First-principles data

* Ru(CO)4 adsorbed on Ru(0001) with a precoverage of 7.9 CO nm⁻², supercell area of 1.02 nm²: optB88-vdW//rev-vdW-DF2 (remark: the same calculation in rev-vdW-DF2 missed its lab check on clean surfaces; a ligand is bound by another atom than usual; an adsorbed state may be short-lived; it may split as it lands) adsorption energy relative to that on the clean surface (positive = destabilized) 0.68 eV
* NH3 adsorbate on Mo(110) precovered with acetylacetonate (acac) at an areal density of 1.7 nm⁻², 1.75 nm² cell, acac: acetylacetonate: RPBE//rev-vdW-DF2 (remark: the same calculation in rev-vdW-DF2 missed its lab check on clean surfaces; the search may have missed a lower arrangement of the layer; the clean surface's cell may differ in width) adsorption energy relative to that on the clean surface (positive = destabilized) 0.29 eV